| crystal | symmetry | system | method | remark | ΔH$_f$ [eV atom⁻¹] |
|---|---|---|---|---|---|
| AuV | P4/mmm, no. 123 | - | PET-OMat-S (machine-learned potential) | - | 0.05 |
| MoN$_3$Nb$_2$ | I4/mmm, no. 139 | - | BLYP | doubtful: it includes the strain energy of another functional's geometry | -0.55 |
| ZrSeS4 | P2/m | - | r²SCAN+D3(BJ) | - | -0.77 |
| C$_8$Cr$_3$Hf$_2$Ta$_3$ | P2/m, no. 10 | - | GGA-PBEsol | - | -0.43 |
| Pt2PbGe2 | P63/mmc | - | HSE | - | -0.42 |
| C$_4$MoW$_2$Zr | C2/m, no. 12 | - | GGA-PBEsol | doubtful: the cells may differ in a second way, such as a distortion that only some of them made, so their differences needn't come from the stated change | -0.18 |
| AsSO | I4/mmm | - | LDA | - | -0.78 |
| CaFeRaS$_6$Sr | F-43m, no. 216 | spins ferromagnetic | optB88-vdW | doubtful: it includes the strain energy of another functional's geometry | -1.34 |